DFT results

reaction Co(tmeda)Cl2* → Co(CH3N(CH2)CH2CH2N(CH3)CH3)Cl2* + H* on Si-terminated CoSi2(111) precovered with 8.1 Cl per nm², 1.49 nm² cell, tmeda: tetramethylethylenediamine
functional: r²SCAN+rVV10//rev-vdW-DF2
remark: the same calculation in rev-vdW-DF2 missed its lab check on clean surfaces' barriers; the barrier may be far too high, as the path may not begin at the reactant's lowest pose; the surface itself rearranges
energy of the transition state relative to the gas-phase reactant: 1.92 eV

zinc-blende GeSi (space group F-43m), O on Ge's site, ordered model, charge -1, 1 unpaired electron, O relaxed off the site, like an interstitial beside a vacancy, no free-carrier scattering, 1e20 defects/cm³
functional: HSE06 (partly with r²SCAN force constants) + T-matrix and Boltzmann transport
remark: the same calculation in r2SCAN missed its lab check on dopants that give free carriers; leaves out scattering by the defect's spin or reorientation; from a small supercell, whose images affect the defect strongly; the real, disordered material conducts heat much less well
reduction of the lattice thermal conductivity at 300 K: 74 %
added thermal resistivity at 300 K: 22 m K/kW

gallium monoarsenide, Ir_i, charge +2, spin 1/2, about Cs symmetry, nucleus: Ir with 4 As at 2.42 to 2.46 Å and 1 Ga at 2.43 Å, part of the defect and with the most spin
functional: r²SCAN on HSE06 geometries
remark: transition-metal guests' couplings missed their lab check; the orbital term is left out, and may be large; the isotropic part lacks core polarization; in a test radical the isotropic part was over 25% off the all-electron value
axial ¹⁹³Ir hyperfine coupling b (A∥ = a + 2b): 16.3 MHz

hydroxylated wurtzite ZnO(0001), with 5.6 bridging OH per nm², C atom (bonded to 3 H and C; C-C 1.50 Å) of intact adsorbed acetylacetone (enol), coverage 0.92 per nm²
functional: r²SCAN ΔSCF on r²SCAN+rVV10 geometries
remark: the slab has an unscreened polarization field; the slab's own field lowers the top's lines by roughly 0.2 eV against the substrate's; at best metastable, as a reacted form is lower; a bond of the surface opens
core-level C 1s binding energy (from the vacuum level of the adsorbate-free surface, calibrated to one measured line): 288.43 eV